Calculated properties

r2SCAN+rVV10 predicts that LaNbS4 [P-1] has a density ρ of 4.63 g cm⁻³, a ΔE vs. competing phases of 65 meV/atom, an energy of cohesion of 5.52 eV per atom and a N(EF) of 0.36 per eV per atom. r2SCAN+rVV10 gives Pb3Se4 [P2] a density ρ of 7.74 g cm⁻³, a ΔE vs. competing phases of 16 meV/atom and an energy of cohesion of 3.43 eV per atom. r2SCAN gives GaSn2V9 [P-3c1] a density ρ of 6.96 g cm⁻³, a ΔE vs. competing phases of 13 meV/atom, an energy of cohesion of 4.46 eV per atom and a N(EF) of 0.72 per eV per atom. r2SCAN predicts that GaScZn2 [Pnma] has a density ρ of 6.22 g cm⁻³, a ΔE vs. competing phases of 24 meV/atom, an energy of cohesion of 2.90 eV per atom and a N(EF) of 0.22 per eV per atom.